Calculated properties

Calculations on CuMn₂Ge₂ in Pmma with r2SCAN yield a shear modulus of 61.4 GPa, a Young's modulus of 152 GPa, a Poisson ratio of 0.24, a density of 7.31 g/cm³, a hydrostatic bulk modulus of 96.3 GPa and a universal anisotropy index of 0.31.
Calculations on Al₂Pd₅Mn in I4/mmm with r2SCAN yield a shear modulus of 59.1 GPa, a Young's modulus of 158 GPa, a Poisson ratio of 0.34, a density of 9.16 g/cm³, a hydrostatic bulk modulus of 160 GPa and a universal anisotropy index of 1.1.